{"compound": "Ge₃SSe₅", "space_group": "P3m1, no. 156", "method": "LDA (VWN)", "electronic density of states near the Fermi level (within about 0.2 eV) [states/eV per atom]": 0.287}
{"compound": "CO₂", "space_group": "P6₂22, no. 180", "method": "PBEsol", "ΔE relative to C2 [meV/atom]": 247.7}
{"compound": "ordered W₀.₅Mo₀.₅SSe", "system": "two-dimensional crystal, +0.8% uniaxial strain along a shortest lattice vector", "method": "PBE", "calculated direct gap Eg,dir [eV]": 1.460}
{"compound": "marcasite FeS₂", "system": "+2% biaxial strain in the (001) plane, other dimensions held", "method": "PBE", "strain energy per atom [meV/atom]": 11.77, "⟨σ∥⟩ (tension positive) [GPa]": 6.816}